Simulation summary

compound, space group, system, method, result
LaHfPt₂Ge₂, No. 164, -, hybrid DFT (HSE06), average volume per atom 19.9 Å³/atom
Ga₃AlBP₅, No. 160, -, GFN1-xTB (tight binding), average volume per atom 20.2 Å³/atom
Pt₆AgSb, No. 225, -, DFT-PBEsol, Poisson's ratio (Voigt–Reuss–Hill average) 0.385; polycrystalline P-wave velocity 4.096 km s⁻¹; transverse sound velocity vt of the polycrystalline aggregate 1.770 km s⁻¹; elastic-constant Debye temperature TD 237.4 K
CsAgPbF₆, No. 149, -, hybrid DFT (HSE06), calculated band gap 3.04 eV
GaAl₃N₃P, No. 38, -0.5% uniaxial strain parallel to [010], DFT (r2SCAN), a-axis lattice constant 3.293 Å; lattice parameter b 6.665 Å; c-axis length 9.263 Å; crystal density 3.654 g/cm^3; mean nearest-neighbor separation 1.982 Å; distance from phosphorus to the closest atom in its first coordination shell 2.172 Å
HgSc₄As₄Se, No. 160, -, SCAN+rVV10, average electron effective mass 2.87 m_e
MgBeGe2As2P2, C2, -, PBEsol+D3, average volume per atom 20.4 Å³/atom
Ga₃Al₃TeSe₂S₃, No. 157, "+2% (0001) biaxial strain, out-of-plane dimension fixed", rVV10, calculated minimum vertical band gap 0.835 eV